Formula & Case & Method & Pull-back force on SiO at 8.09 fs [eV/Å] & Pull-back force on SiO at 16.82 fs [eV/Å] & Pull-back force on SiO at 27.3 fs [eV/Å] & Pull-back force on SiO at 40.8 fs [eV/Å] & Pull-back force on SiO at 54.3 fs [eV/Å] & Pull-back force on SiO at 70.8 fs [eV/Å] \\
\hline
Si$_{0.5}$Ge$_{0.5}$(100) (2×1), H-capped on every dimer atom, with 0.8 nm⁻² of extra O added & recoil ejection of SiO from the surface, outward-normal kick to the whole SiO group incl. shared ligands, 3 Si-Ge and 1 O-Si bonds to the surface, Si 2.83 Å below the highest atom, 1.22 nm² cell, 0 K, one trajectory, 10.31 eV recoil & r²SCAN molecular dynamics & 4.76 & 5.27 & 3.04 & 1.44 & 0.72 & 0.76 \\